crystal	symmetry	case	functional	remark	result	experiment
monoclinic Sb2Ge2O7	C2/m	at 12 GPa	DSH	-	theoretical lowest direct bandgap 3.193 eV	-
Na4Se3S	P3m1	-	DFT-HSE06	-	lowest Γ-point phonon frequency excluding acoustic modes (imaginary reported as negative) 43.97 1/cm	-
monoclinic ordered Ba1.5Sr0.5SiS4	C2	-	HISS	doubtful	reciprocal of the direction-averaged inverse hole effective mass 1.371 mₑ	-
monoclinic NbNiPt	C2/c	ε_biax = +4.5% in the (001) plane	HSEsol	-	theoretical band gap 0.00 eV	-
orthorhombic SrAu2AlSn	Imm2	-	DFT-HSE06	-	theoretical band gap 0.00 eV	-
orthorhombic W2AgRh	Pmm2	-	PET-OMat-S (machine-learned potential)	-	Hill shear modulus 77.00 GPa; Young's modulus E in the Hill approximation 208.4 GPa; ν_VRH 0.353; longitudinal sound velocity vl (polycrystalline) 4.702 km s⁻¹; transverse elastic wave velocity in the polycrystal 2.240 km s⁻¹; Debye characteristic temperature from elastic data 299.9 K	-
3R-niobium diselenide	-	ε_biax = -0.5% in the (0001) plane	HSE12s	-	theoretical band gap 0.00 eV	unstrained NbSe2 (P63/mmc): band gap 0 eV (a metal, no gap)
SnPt4S3Se7	P3m1	-	GFN1-xTB (tight binding)	-	V/N 17.9 Å³/atom	-
rhombohedral ordered CdSe0.2Te0.8	R-3m	-	DFT-r2SCAN	-	E_form -0.44 eV atom⁻¹	-
monoclinic InAl3N3Sb	Pm	-	DFT-HSE06	-	E_form -0.52 eV atom⁻¹	-
orthorhombic PtAg	Pmmn	-	DFT (LDA)	-	V/N 15.4 Å³/atom	-
tetragonal TiNbSi2As2	P4mm	-	DFT-PBEsol	-	c33 309.1 GPa; c44 101.0 GPa; direction-averaged ωp 3.489 eV; unscreened plasma energy in the basal plane 4.010 eV; unscreened plasma frequency along c 2.086 eV; product of resistivity and electron mean free path, averaged over directions 20.18 10⁻¹⁶ Ω m²	-